Simulation summary

compound & space group & system & theory & remark & result & measured \\
\hline
SrPt2 & Fd-3m & compare: elements & GGA-PBEsol & - & PBEsol equilibrium volume 19.43 Å³/atom; PBEsol formation energy -0.842 eV per atom & - \\
KSbO3 & R-3 & (0001) surface & r²SCAN & - & surface energy 0.27 J m⁻² & - \\
Fe$_7$Ge & R$\bar{3}$m & - & r²SCAN & - & D$_{calc}$ 8.11 g/cm³; decomposition energy ΔE$_d$ (compound minus competing phases) 5 meV per atom; E$_{coh}$ per atom 4.62 eV per atom; DOS(E$_F$) 0.43 per eV per atom & - \\
BaEr$_2$NiO$_5$ & Immm & - & r²SCAN+U & 4f moments left out & net magnetization 0.00 Bohr magnetons per atom & - \\
LiFe$_6$Ge$_4$ & R$\bar{3}$m & (0001) face & r²SCAN & - & surface energy 1.36 J m⁻² & - \\
antiperovskite Fe$_3$NiN & - & (100) face & r²SCAN & - & surface energy 1.79 J m⁻² & - \\
NaPb$_2$S$_3$ & Immm & - & r²SCAN & - & shear elastic modulus 25 GPa; Young modulus 63 GPa & - \\
Fe5GaGe2 & P2/c & - & r²SCAN & the magnetic order is undecided & net magnetization 0.00 Bohr magnetons per atom & - \\
palmierite-type Ba$_3$V$_2$O$_8$ & - & (0001) face & r²SCAN+rVV10 & - & valence band maximum below the vacuum level 4.74 eV & - \\
TiGeO4 & I41md & temperature: 300, carriers: electrons, doping: 19 & r²SCAN & - & ratio of the maximum n-type power factor along the best axis to the worst-axis power factor at the same carrier concentration (AMSET, 300 K) 3.0; peak dimensionless figure of merit for electron carriers at 300 K with an assumed phonon thermal conductivity κ$_{ph}$ 0.19; CBM deformation potential E$_{def}$ 2.0 eV; electronic contribution to the dielectric constant as entered in AMSET 5.6; static dielectric constant ε$_s$ (AMSET input) 156.7 & - \\
TiPtAl & P6$_3$/mmc & - & PBEsol+DMFT at 600 K with a fixed double counting & - & share of the density of states projected onto magnetic ions at the poorer gap edge in dynamical mean-field theory (0 if there is no gap or a wide band sets it) 0.00 % & - \\
hexagonal Be$_3$N$_2$ & - & - & the RPA on formation and cohesion (on r²SCAN's orbitals) & - & RPA energy of formation ΔE$_f$ -1.19 eV per atom; RPA cohesive energy 5.02 eV per atom & formation enthalpy -571.1 kJ/mol, or -1.184 eV/atom (hexagonal, 298.15 K) \\
3R-Y$_2$Ni$_7$ & - & - & r²SCAN & - & D$_{calc}$ 7.86 g/cm³; decomposition energy ΔE$_d$ (compound minus competing phases) -2 meV per atom; E$_{coh}$ per atom 4.87 eV per atom; DOS(E$_F$) 0.76 per eV per atom & - \\
Fe$_3$Ir$_{13}$ & Im$\bar{3}$m & double counting: fixed, bands: r2scan, kelvin: 600 & r²SCAN+DMFT at 600 K with a fixed double counting, paramagnetic & - & DMFT-calculated electronic gap of the paramagnet 0.0 eV; mass enhancement m*/m from DFT+DMFT 1.41; Sommerfeld coefficient γ per formula unit from DMFT 56.6 mJ/(mol K²); DMFT long-time local moment along one axis in the paramagnetic state, maximum over sites 0.91 μ_B; maximum DMFT instantaneous local moment √⟨m_z²⟩ 2.05 μ_B & - \\
TbMnO$_4$ & I4$_1$/amd & - & r²SCAN+U & - & shear elastic modulus 51 GPa; Young modulus 137 GPa & - \\
SnGe2O6 & P42/mnm & - & r²SCAN & - & atomic volume 10.2 Å³/atom & - \\
Cs2KSbBr6 & Fm-3m & - & HSE & - & computed energy gap 3.60 eV & - \\
RhZn$_3$ & I4/mmm & - & r²SCAN & - & D$_{calc}$ 9.22 g/cm³; decomposition energy ΔE$_d$ (compound minus competing phases) 22 meV per atom; E$_{coh}$ per atom 2.83 eV per atom; DOS(E$_F$) 0.31 per eV per atom & - \\
Ca$_3$LaSb$_3$ & P2$_1$3 & (100) face & r²SCAN+rVV10 & - & surface energy 0.91 J m⁻² & - \\
LiCaFeF$_6$ & P$\bar{3}$1c & - & r²SCANh & the magnetic order is undecided & net magnetization 0.00 Bohr magnetons per atom & - \\
Hg$_4$SiS$_6$ & Cc & - & r²SCAN & - & first-step mass loss due to S release 12.5 % & - \\
MgInGaO$_4$ & Imma & - & r²SCAN & - & net magnetization 0.00 Bohr magnetons per atom & - \\
Ba$_2$NdRuO$_6$ & C2/m & - & r²SCAN+rVV10 & - & atomic volume 15.2 Å³/atom & - \\
Cu$_4$S$_3$Br & Pmn2$_1$ & - & r²SCAN & - & D$_{calc}$ 4.80 g/cm³; decomposition energy ΔE$_d$ (compound minus competing phases) 13 meV per atom; E$_{coh}$ per atom 3.53 eV per atom; DOS(E$_F$) 0.69 per eV per atom & - \\